Calculated properties

[MGGAC] Y₂Ga₂AlN₅ (space group R3̄m): electron band mass = 0.39 m₀
[DFT-LDA] Cs₄KNaAt₆ (space group C2/m): electron band mass = 0.25 m₀
[PET-OMat-S (machine-learned potential)] InAl₂Bi₃ (space group Imm2): formation energy from the elements = 0.1 eV/atom
[CAM-B3LYP] CdSiPBi (space group I2₁2₁2₁), +2.4% [010] uniaxial strain: strain energy per atom = 3.064 meV/atom, σ (uniaxial, tension positive) = 1.577 GPa